DFT results

| Crystal | Symmetry | Theory | Result |
|---|---|---|---|
| LiLa4RhO8 | Cmmm | DFT (r2SCAN) | calculated density 6.42 g/cm^3; formation energy ΔE_cp relative to the most competing phases 17 meV/atom; atomisation energy per atom 6.27 eV per atom |
| LaBi3Ni4O12 | P1 | r2SCAN+U+rVV10 | calculated density 8.50 g/cm^3; formation energy ΔE_cp relative to the most competing phases 29 meV/atom |